Relaxed structures from a DFT study of V on Au's site at the 1/2⟨110⟩ 60° dislocation in Au (Fm-3m)

They can include metastable forms and reference structures, such as a clean host or a free molecule. Learned potentials proposed many of the starting structures, and made any amorphous part.

The defect in the dipole's cell (Au629V, net moment 2.6 μB), relaxed in PBEsol with the first 426 atoms held:
630
Lattice="43.9403 0 -0.7218 1.2405 28.2963 0.7132 0 0 8.6613" pbc="T T T"
Au 20.598 1.246 -0.286
Au 27.482 3.318 -0.309
Au 32.586 3.256 -0.284
Au 22.343 3.484 -0.265
Au 42.462 10.467 -0.264
Au 44.093 12.923 -0.321
Au 37.706 3.279 -0.156
Au 29.203 5.614 -0.243
Au 34.266 5.583 -0.192
Au 24.117 5.735 -0.234
Au 30.933 7.942 -0.177
Au 25.957 8.037 -0.189
Au 40.888 8.031 -0.162
Au 41.219 1.049 -0.068
Au 39.33 5.637 -0.109
Au 35.922 7.942 -0.146
Au 42.842 3.41 -0.025
Au 19.93 20.302 0.224
Au 3.418 10.666 0.269
Au 1.867 8.208 0.388
Au 1.799 15.387 0.369
Au 20.11 27.293 0.397
Au 0.494 5.775 0.713
Au 44.384 24.811 0.692
Au 2.457 1.239 0.805
Au 4.097 3.591 0.917
Au 23.183 1.144 1.118
Au 7.662 1.351 1.085
Au 30.035 3.273 1.136
Au 18.012 1.334 1.193
Au 12.848 1.4 1.218
Au 35.143 3.259 1.212
Au 24.919 3.391 1.15
Au 19.751 3.582 1.217
Au 31.735 5.588 1.218
Au 26.666 5.664 1.198
Au 21.545 5.822 1.233
Au 5.761 5.899 1.224
Au 43.357 8.107 1.224
Au 40.011 10.398 1.245
Au 41.647 12.837 1.196
Au 43.294 15.285 1.17
Au 38.634 0.983 1.28
Au 9.334 3.659 1.262
Au 14.542 3.7 1.284
Au 36.798 5.597 1.295
Au 16.305 5.97 1.303
Au 33.429 7.931 1.283
Au 28.44 7.978 1.257
Au 38.409 7.977 1.301
Au 23.492 8.119 1.263
Au 18.646 8.322 1.307
Au 25.274 10.454 1.323
Au 43.805 1.14 1.448
Au 40.27 3.332 1.357
Au 41.872 5.698 1.374
Au 11.007 5.981 1.366
Au 9.122 8.33 1.445
Au 13.89 8.419 1.369
Au 20.42 10.669 1.357
Au 15.572 10.831 1.417
Au 22.11 13.006 1.426
Au 10.721 10.801 1.496
Au 12.356 13.234 1.533
Au 17.24 13.196 1.471
Au 18.917 15.545 1.533
Au 4.005 22.616 1.545
Au 2.067 27.171 1.468
Au 5.866 10.718 1.619
Au 7.485 13.149 1.627
Au 9.132 15.587 1.625
Au 14.023 15.634 1.564
Au 20.619 17.889 1.6
Au 10.79 18.008 1.618
Au 15.715 18.008 1.606
Au 7.477 20.34 1.625
Au 12.456 20.394 1.639
Au 9.081 22.722 1.625
Au 5.604 24.982 1.56
Au 7.237 27.334 1.633
Au 4.296 8.295 1.67
Au 4.246 15.476 1.737
Au 5.88 17.917 1.686
Au 2.531 20.204 1.712
Au 17.445 20.357 1.665
Au 14.144 22.739 1.703
Au 19.211 22.674 1.725
Au 10.732 25.063 1.705
Au 0.971 10.565 1.813
Au 2.598 13.026 1.765
Au 0.98 17.745 1.847
Au 20.953 24.951 1.775
Au 15.841 25.058 1.786
Au 22.688 27.201 1.808
Au 12.407 27.382 1.825
Au 17.54 27.356 1.858
Au 43.414 27.073 2.108
Au 1.488 3.501 2.22
Au 3.093 5.848 2.314
Au 5.052 1.319 2.366
Au 20.598 1.246 2.601
Au 10.262 1.38 2.627
Au 27.482 3.318 2.578
Au 32.586 3.256 2.603
Au 22.343 3.484 2.622
Au 6.723 3.623 2.591
Au 29.203 5.614 2.644
Au 42.462 10.467 2.623
Au 44.093 12.923 2.566
Au 44.024 20.101 2.555
Au 15.429 1.388 2.66
Au 37.706 3.279 2.731
Au 11.938 3.695 2.737
Au 17.148 3.66 2.698
Au 34.266 5.583 2.695
Au 24.117 5.735 2.653
Au 18.942 5.908 2.709
Au 30.933 7.942 2.711
Au 35.922 7.942 2.741
Au 25.957 8.037 2.698
Au 40.888 8.031 2.725
Au 21.054 8.219 2.725
Au 41.219 1.049 2.819
Au 39.33 5.637 2.779
Au 8.383 5.939 2.796
Au 13.651 5.997 2.784
Au 11.514 8.386 2.846
Au 16.263 8.397 2.781
Au 22.843 10.556 2.78
Au 17.998 10.77 2.828
Au 42.842 3.41 2.863
Au 13.146 10.839 2.897
Au 19.678 13.114 2.891
Au 14.798 13.238 2.943
Au 1.439 22.538 2.922
Au 3.031 24.902 2.941
Au 6.713 8.3 2.967
Au 8.297 10.752 2.992
Au 9.92 13.196 3.019
Au 11.576 15.624 3.033
Au 16.472 15.608 2.99
Au 18.173 17.963 3.049
Au 6.548 22.679 3.028
Au 4.653 27.264 2.984
Au 5.044 13.1 3.134
Au 6.69 15.538 3.118
Au 8.333 17.971 3.086
Au 13.252 18.023 3.052
Au 4.998 20.283 3.091
Au 19.93 20.302 3.111
Au 9.963 20.378 3.069
Au 14.952 20.387 3.098
Au 11.613 22.74 3.112
Au 8.168 25.039 3.072
Au 3.418 10.666 3.156
Au 3.428 17.845 3.199
Au 16.676 22.719 3.165
Au 18.393 25.019 3.232
Au 13.289 25.069 3.204
Au 9.827 27.364 3.191
Au 1.867 8.208 3.275
Au 1.799 15.387 3.256
Au 20.11 27.293 3.284
Au 14.975 27.384 3.3
Au 0.494 5.775 3.6
Au 44.384 24.811 3.579
Au 2.457 1.239 3.692
Au 4.097 3.591 3.804
Au 23.183 1.144 4.005
Au 7.662 1.351 3.972
Au 30.035 3.273 4.023
Au 24.919 3.391 4.037
Au 18.012 1.334 4.08
Au 12.848 1.4 4.105
Au 35.143 3.259 4.099
Au 19.751 3.582 4.104
Au 9.334 3.659 4.149
Au 31.735 5.588 4.105
Au 26.666 5.664 4.085
Au 21.545 5.822 4.12
Au 5.761 5.899 4.111
Au 28.44 7.978 4.144
Au 43.357 8.107 4.111
Au 40.011 10.398 4.132
Au 41.647 12.837 4.083
Au 43.294 15.285 4.057
Au 38.634 0.983 4.167
Au 40.27 3.332 4.244
Au 14.542 3.7 4.171
Au 36.798 5.597 4.182
Au 16.305 5.97 4.191
Au 33.429 7.931 4.17
Au 38.409 7.977 4.188
Au 23.492 8.119 4.15
Au 18.646 8.322 4.194
Au 25.274 10.454 4.21
Au 20.42 10.669 4.245
Au 43.805 1.14 4.335
Au 41.872 5.698 4.261
Au 11.007 5.981 4.253
Au 9.122 8.33 4.332
Au 13.89 8.419 4.257
Au 15.572 10.831 4.304
Au 22.11 13.006 4.313
Au 10.721 10.801 4.383
Au 12.356 13.234 4.42
Au 17.24 13.196 4.358
Au 18.917 15.545 4.42
Au 4.005 22.616 4.433
Au 5.604 24.982 4.447
Au 2.067 27.171 4.355
Au 5.866 10.718 4.506
Au 7.485 13.149 4.514
Au 9.132 15.587 4.512
Au 14.023 15.634 4.451
Au 20.619 17.889 4.487
Au 10.79 18.008 4.505
Au 15.715 18.008 4.493
Au 7.477 20.34 4.512
Au 12.456 20.394 4.526
Au 9.081 22.722 4.512
Au 7.237 27.334 4.52
Au 4.296 8.295 4.557
Au 4.246 15.476 4.624
Au 5.88 17.917 4.573
Au 2.531 20.204 4.599
Au 17.445 20.357 4.552
Au 14.144 22.739 4.59
Au 19.211 22.674 4.612
Au 10.732 25.063 4.592
Au 0.971 10.565 4.7
Au 2.598 13.026 4.652
Au 0.98 17.745 4.734
Au 20.953 24.951 4.662
Au 15.841 25.058 4.673
Au 22.688 27.201 4.695
Au 12.407 27.382 4.712
Au 17.54 27.356 4.746
Au 43.414 27.073 4.996
Au 1.488 3.501 5.107
Au 3.093 5.848 5.201
Au 5.052 1.319 5.253
Au 44.024 20.101 5.442
Au 20.598 1.246 5.488
Au 10.262 1.38 5.514
Au 15.429 1.388 5.547
Au 27.482 3.318 5.465
Au 32.586 3.256 5.49
Au 22.343 3.484 5.51
Au 6.723 3.623 5.478
Au 29.203 5.614 5.531
Au 24.117 5.735 5.54
Au 42.462 10.467 5.51
Au 44.093 12.923 5.453
Au 37.706 3.279 5.618
Au 11.938 3.695 5.624
Au 17.148 3.66 5.586
Au 34.266 5.583 5.582
Au 18.942 5.908 5.596
Au 30.933 7.942 5.598
Au 35.922 7.942 5.628
Au 25.957 8.037 5.586
Au 40.888 8.031 5.612
Au 21.054 8.219 5.612
Au 41.219 1.049 5.706
Au 39.33 5.637 5.666
Au 8.383 5.94 5.683
Au 13.651 5.997 5.671
Au 11.514 8.386 5.733
Au 16.263 8.397 5.668
Au 22.843 10.556 5.667
Au 17.998 10.77 5.715
Au 42.842 3.41 5.75
Au 13.145 10.839 5.784
Au 19.678 13.114 5.778
Au 14.798 13.238 5.83
Au 1.439 22.538 5.809
Au 3.031 24.902 5.828
Au 6.713 8.3 5.855
Au 8.297 10.752 5.879
Au 9.92 13.196 5.906
Au 11.576 15.624 5.92
Au 16.472 15.608 5.877
Au 13.252 18.023 5.939
Au 18.173 17.963 5.936
Au 6.548 22.679 5.916
Au 4.653 27.264 5.871
Au 3.418 10.666 6.043
Au 5.044 13.1 6.021
Au 6.69 15.538 6.005
Au 8.333 17.971 5.973
Au 4.998 20.283 5.978
Au 19.93 20.302 5.998
Au 9.963 20.378 5.956
Au 14.952 20.387 5.985
Au 11.613 22.74 5.999
Au 8.168 25.039 5.959
Au 1.799 15.387 6.143
Au 3.428 17.845 6.086
Au 16.676 22.719 6.052
Au 18.393 25.019 6.119
Au 13.289 25.069 6.091
Au 9.827 27.364 6.078
Au 1.867 8.208 6.162
Au 20.11 27.293 6.171
Au 14.975 27.384 6.187
Au 0.494 5.775 6.487
Au 44.384 24.811 6.466
Au 2.457 1.239 6.579
Au 4.097 3.591 6.692
Au 23.183 1.144 6.893
Au 7.662 1.351 6.859
Au 30.035 3.273 6.91
Au 24.919 3.391 6.925
Au 43.294 15.285 6.944
Au 18.012 1.334 6.968
Au 12.848 1.4 6.992
Au 35.143 3.259 6.987
Au 19.751 3.582 6.991
Au 9.334 3.659 7.037
Au 31.735 5.588 6.992
Au 26.666 5.664 6.973
Au 21.545 5.822 7.007
Au 5.761 5.899 6.998
Au 28.44 7.978 7.031
Au 23.492 8.119 7.038
Au 43.357 8.107 6.999
Au 40.011 10.398 7.019
Au 41.647 12.837 6.971
Au 38.634 0.983 7.053
Au 40.27 3.332 7.131
Au 14.542 3.7 7.058
Au 36.798 5.597 7.069
Au 41.872 5.698 7.149
Au 11.007 5.981 7.14
Au 16.305 5.97 7.078
Au 33.429 7.931 7.057
Au 38.409 7.977 7.075
Au 18.646 8.322 7.081
Au 13.89 8.419 7.144
Au 25.274 10.454 7.098
Au 20.42 10.669 7.131
Au 43.805 1.14 7.223
Au 9.122 8.33 7.219
Au 15.572 10.831 7.191
Au 22.11 13.006 7.2
Au 17.24 13.196 7.245
Au 2.067 27.171 7.242
Au 10.721 10.801 7.27
Au 12.356 13.234 7.307
Au 18.917 15.545 7.307
Au 14.023 15.634 7.338
Au 4.005 22.616 7.32
Au 5.604 24.982 7.334
Au 4.296 8.295 7.444
Au 5.866 10.718 7.393
Au 7.485 13.149 7.402
Au 9.132 15.587 7.399
Au 20.619 17.889 7.374
Au 10.79 18.008 7.392
Au 15.715 18.008 7.38
Au 7.477 20.34 7.399
Au 12.456 20.394 7.413
Au 17.445 20.357 7.439
Au 9.081 22.722 7.399
Au 7.237 27.334 7.407
Au 2.598 13.026 7.539
Au 4.246 15.476 7.511
Au 5.88 17.917 7.461
Au 2.531 20.204 7.486
Au 14.144 22.739 7.477
Au 19.211 22.674 7.499
Au 20.953 24.951 7.549
Au 10.732 25.063 7.479
Au 0.971 10.565 7.586
Au 0.98 17.745 7.621
Au 15.841 25.058 7.56
Au 22.688 27.201 7.582
Au 12.407 27.382 7.599
Au 17.54 27.356 7.633
Au 43.414 27.073 7.883
Au 1.488 3.502 7.994
Au 5.052 1.319 8.14
Au 3.093 5.848 8.088
Au 44.024 20.101 8.33
Au 10.262 1.38 8.401
Au 15.429 1.388 8.434
Au 6.723 3.623 8.365
Au 11.938 3.695 8.511
Au 17.148 3.66 8.472
Au 18.942 5.908 8.483
Au 21.054 8.219 8.499
Au 8.383 5.939 8.569
Au 13.651 5.997 8.558
Au 11.514 8.386 8.62
Au 16.263 8.397 8.555
Au 22.843 10.556 8.554
Au 17.998 10.77 8.602
Au 6.713 8.3 8.741
Au 13.146 10.839 8.671
Au 19.678 13.114 8.665
Au 14.798 13.238 8.717
Au 1.439 22.538 8.695
Au 3.031 24.902 8.715
Au 8.297 10.752 8.766
Au 9.92 13.196 8.793
Au 11.576 15.624 8.807
Au 16.472 15.608 8.764
Au 13.252 18.023 8.826
Au 18.173 17.963 8.823
Au 9.963 20.378 8.843
Au 6.548 22.679 8.802
Au 8.168 25.039 8.846
Au 4.653 27.264 8.757
Au 5.044 13.1 8.908
Au 6.69 15.538 8.892
Au 8.333 17.971 8.86
Au 4.998 20.283 8.865
Au 14.952 20.387 8.872
Au 11.613 22.74 8.886
Au 16.676 22.719 8.939
Au 3.428 17.845 8.973
Au 18.393 25.019 9.006
Au 13.289 25.069 8.977
Au 9.827 27.364 8.965
Au 14.975 27.384 9.074
Au 30.898 0.943 -0.378
Au 25.764 1.047 -0.359
Au 36.044 0.956 -0.277
Au 37.557 10.347 -0.157
Au 39.202 12.779 -0.185
Au 40.847 15.215 -0.2
Au 42.471 17.647 -0.218
Au 32.637 10.307 -0.127
Au 27.72 10.377 -0.126
Au 29.423 12.735 -0.066
Au 34.315 12.703 -0.103
Au 35.972 15.125 -0.086
Au 37.598 17.569 -0.057
Au 24.542 12.894 -0.036
Au 31.098 15.113 -0.017
Au 26.219 15.233 0.035
Au 32.749 17.525 0.02
Au 39.17 20.022 -0.027
Au 21.354 15.452 0.074
Au 27.901 17.577 0.098
Au 23.053 17.791 0.144
Au 29.673 19.944 0.114
Au 34.341 19.943 0.057
Au 32.208 22.266 0.109
Au 37.488 22.379 0.129
Au 24.85 20.128 0.2
Au 26.927 22.432 0.213
Au 33.92 24.617 0.191
Au 28.724 24.674 0.222
Au 21.759 22.606 0.271
Au 39.146 24.696 0.321
Au 23.528 24.861 0.303
Au 30.447 26.934 0.264
Au 35.605 26.938 0.292
Au 25.274 27.098 0.324
Au 40.817 26.999 0.544
Au 42.772 22.469 0.581
Au 33.465 0.939 1.093
Au 28.334 0.978 1.063
Au 30.175 10.327 1.317
Au 35.099 10.314 1.307
Au 36.759 12.733 1.306
Au 38.407 15.169 1.306
Au 40.026 17.601 1.318
Au 41.595 20.023 1.271
Au 31.869 12.702 1.362
Au 26.979 12.798 1.392
Au 33.536 15.097 1.398
Au 35.17 17.527 1.434
Au 28.655 15.144 1.455
Au 23.787 15.342 1.499
Au 30.319 17.498 1.518
Au 32.011 19.889 1.524
Au 36.761 19.99 1.491
Au 25.478 17.68 1.567
Au 27.262 20.023 1.617
Au 34.863 22.337 1.564
Au 29.546 22.358 1.62
Au 31.328 24.612 1.638
Au 22.397 20.224 1.657
Au 40.108 22.419 1.683
Au 24.324 22.522 1.692
Au 36.53 24.658 1.658
Au 26.118 24.761 1.707
Au 33.02 26.92 1.703
Au 27.861 27.004 1.73
Au 38.203 26.966 1.827
Au 41.771 24.727 1.987
Au 30.898 0.94 2.509
Au 25.764 1.049 2.528
Au 36.043 0.955 2.61
Au 37.557 10.347 2.73
Au 39.202 12.778 2.701
Au 40.848 15.215 2.687
Au 42.473 17.648 2.669
Au 32.637 10.306 2.759
Au 27.719 10.376 2.762
Au 29.421 12.728 2.823
Au 34.316 12.695 2.784
Au 35.97 15.127 2.799
Au 37.592 17.571 2.828
Au 24.542 12.894 2.851
Au 31.098 15.092 2.874
Au 26.218 15.231 2.922
Au 32.749 17.488 2.923
Au 39.183 20.021 2.858
Au 21.355 15.453 2.961
Au 27.895 17.575 2.986
Au 23.055 17.791 3.032
Au 29.651 19.936 3.025
Au 34.367 19.936 2.975
Au 32.21 22.31 3.023
Au 37.487 22.377 3.014
Au 24.834 20.127 3.085
Au 26.917 22.432 3.101
Au 33.921 24.619 3.073
Au 28.723 24.676 3.109
Au 21.756 22.605 3.159
Au 39.144 24.696 3.207
Au 23.527 24.861 3.19
Au 30.441 26.944 3.15
Au 35.602 26.937 3.179
Au 25.274 27.099 3.212
Au 40.816 26.998 3.431
Au 42.774 22.468 3.468
Au 33.464 0.939 3.981
Au 28.334 0.977 3.955
Au 30.175 10.325 4.205
Au 35.1 10.311 4.197
Au 36.759 12.734 4.192
Au 38.407 15.17 4.191
Au 40.024 17.602 4.202
Au 41.596 20.023 4.165
Au 31.869 12.697 4.252
Au 26.979 12.798 4.28
Au 28.655 15.145 4.344
Au 33.535 15.097 4.287
Au 35.169 17.525 4.327
Au 23.788 15.342 4.387
Au 30.32 17.498 4.395
Au 36.761 19.988 4.375
Au 34.864 22.338 4.447
Au 25.479 17.681 4.457
Au 32.003 19.897 4.475
Au 27.26 20.024 4.499
Au 29.541 22.363 4.498
Au 31.329 24.611 4.525
Au 36.531 24.658 4.546
Au 22.398 20.224 4.551
Au 40.107 22.418 4.569
Au 24.326 22.522 4.579
Au 26.119 24.761 4.595
Au 33.019 26.919 4.592
Au 27.861 27.003 4.617
Au 38.204 26.966 4.715
Au 41.771 24.726 4.874
Au 30.898 0.942 5.396
Au 25.764 1.047 5.414
Au 36.044 0.955 5.498
Au 32.637 10.305 5.648
Au 37.557 10.348 5.617
Au 27.72 10.376 5.649
Au 39.202 12.779 5.588
Au 40.847 15.215 5.574
Au 42.471 17.647 5.556
Au 29.422 12.733 5.711
Au 34.315 12.702 5.67
Au 24.542 12.895 5.738
Au 35.972 15.125 5.686
Au 37.598 17.569 5.712
Au 39.169 20.022 5.746
Au 31.097 15.106 5.765
Au 26.22 15.234 5.81
Au 21.355 15.452 5.848
Au 32.747 17.519 5.827
Au 27.904 17.58 5.875
Au 23.053 17.791 5.919
Au 29.67 19.954 5.932
Au 34.344 19.95 5.89
Au 32.203 22.268 5.935
Au 37.486 22.379 5.9
Au 24.851 20.128 5.972
Au 26.929 22.433 5.991
Au 21.759 22.606 6.046
Au 33.92 24.617 5.955
Au 28.723 24.675 6
Au 30.447 26.933 6.037
Au 39.145 24.695 6.094
Au 23.529 24.861 6.077
Au 35.605 26.938 6.066
Au 25.274 27.098 6.098
Au 40.816 26.998 6.318
Au 42.774 22.467 6.355
Au 28.336 0.974 6.84
Au 33.465 0.94 6.868
Au 41.59 20.023 7.048
Au 30.176 10.328 7.092
Au 35.099 10.316 7.083
Au 31.869 12.701 7.138
Au 36.76 12.733 7.08
Au 38.407 15.17 7.079
Au 40.025 17.601 7.091
Au 26.979 12.799 7.167
Au 33.535 15.101 7.173
Au 28.66 15.158 7.231
Au 35.185 17.516 7.207
Au 23.787 15.342 7.274
Au 30.342 17.553 7.288
Au 25.478 17.679 7.342
V 32.006 19.881 7.326
Au 36.757 19.99 7.265
Au 34.866 22.352 7.338
Au 27.264 20.022 7.39
Au 22.404 20.225 7.434
Au 29.585 22.369 7.391
Au 31.348 24.615 7.413
Au 36.53 24.659 7.433
Au 40.108 22.418 7.457
Au 24.328 22.522 7.466
Au 26.12 24.761 7.482
Au 33.026 26.922 7.479
Au 27.862 27.005 7.504
Au 38.204 26.966 7.602
Au 41.771 24.726 7.761
